Simulation summary

When dissociation of adsorbed SiBr4 into SiBr3* and Br* on Si-terminated Mo5Si3(110) is calculated with RPBE//rev-vdW-DF2, the ETS − E(gas-phase reactant) is 0.77 eV.
When the bond-breaking step SiH(CH3)3* → Si(CH3)3* + hydrogen adatom on molybdenum (110) with a preadsorbed CH3 density of 7.1 nm⁻² (slab area 1.12 × 10⁻¹⁴ cm² per cell) is calculated with RPBE//rev-vdW-DF2 (remark: any barrier to entering the layer is left out), the ETS − E(gas-phase reactant) is 1.72 eV.
We ran RPBE//rev-vdW-DF2 on the reaction Rh(acac)(cod)* → Rh(cod)* + acac* on Rh(111) precovered with 4.5 C2H5 per nm² (1.57 nm² cell, acac: acetylacetonate, cod: 1,5-cyclooctadiene) (remark: the barrier may be too high, as the path starts above the reactants' lowest state) and found that its ETS − E(gas-phase reactant) is 5.44 eV.
We ran r2SCAN+rVV10//rev-vdW-DF2 on CH3CH2OH* dissociation to CH3CHOH* + H* on F/Ru(0001) with 11.8 F atoms/nm² (slab area 1.02 × 10⁻¹⁴ cm² per cell) (remark: the same calculation in rev-vdW-DF2 missed its lab check on clean surfaces' barriers; any barrier to entering the layer is left out) and found that its ETS − E(gas-phase reactant) is -0.04 eV.
When the reaction Si3H8* → SiH3SiH2* + SiH3* on Si-terminated NbSi2(10-12) precovered with 7.8 CH3O per nm² (1.53 nm² cell) is calculated with RPBE//rev-vdW-DF2 (remark: the surface itself rearranges; only an estimate, as no saddle converged), the ETS − E(gas-phase reactant) is 2.96 eV.
When Si2Cl6* → 2 SiCl3* on Si-terminated CoSi2(111) with 5.4 nm⁻² of preadsorbed Co (slab area 1.12 × 10⁻¹⁴ cm² per cell) is calculated with RPBE//rev-vdW-DF2 (remark: the path may rise further; only an estimate, as no saddle converged), the ETS − E(gas-phase reactant) is 0.44 eV.
We ran optB88-vdW//rev-vdW-DF2 on the reaction Cu(P(CH3)3)(Cp)* → Cu(P(CH3)3)* + (Cp)* on Al-terminated θ-CuAl2(001) precovered with 6.6 CH3 per nm² (slab area 1.83 × 10⁻¹⁴ cm² per cell) (remark: the same calculation in rev-vdW-DF2 missed its lab check on clean surfaces' barriers; the saddle has no imaginary mode on a rigid slab; the surface itself rearranges; the layer rearranges into a higher form than its reference, and a lower one may exist) and found that its ETS − E(gas-phase reactant) is -0.26 eV.
We ran rev-vdW-DF2 on the decomposition of surface-bound PtF6 to surface-bound PtF5 and F on Si-terminated PtSi(011) (b < a < c) bearing an H precoverage of 2.5 per nm² (slab area 1.58 × 10⁻¹⁴ cm² per cell) (remark: this method missed its lab check on clean surfaces' barriers; any barrier to entering the layer is left out; further bonds break past the saddle) and found that its ETS − E(gas-phase reactant) is -6.42 eV.